First-principles data

Within PBEsol ΔSCF on r2SCAN+rVV10 geometries, an O atom (in C10H14CuO4; bonded to C and Cu, and to Mo of the surface) of the adsorbed product of the step Cu(acac)2 → Cu(acac)* + acac* on bare Mo(110) (coverage 0.89 per nm²) (remark: its lab check passed, but had no case like this; the product may have lower forms) is found to have a core-level O 1s binding energy (from the Fermi level, calibrated to one measured line) of 531.48 eV.
A surface O atom (bonded to H and Si, and to Al of the adsorbate; donating an H bond to O; level with the adsorbate-free surface's top heavy atom) beside intact adsorbed Al2Cl6 on OH-terminated α-cristobalite SiO2(101) bearing 4.9 single Si–OH groups per square nanometer (coverage 0.61 × 10¹⁴ cm⁻²) was studied in r2SCAN ΔSCF on r2SCAN+rVV10 geometries (remark: its lab check passed, but had no case like this; partly dissociated, with a bond stretched by over 18%; at best metastable, as a reacted form is lower), where its core-level O 1s binding energy (from the vacuum level of the adsorbate-free surface, calibrated to one measured line) equals 540.40 eV, its core-level O 1s binding-energy shift (relative to the substrate's own line) equals 2.43 eV, its initial-state part of the O 1s shift (relative to the substrate's own line) equals 2.24 eV and its final-state (screening) part of the O 1s shift (relative to the substrate's own line) equals 0.19 eV.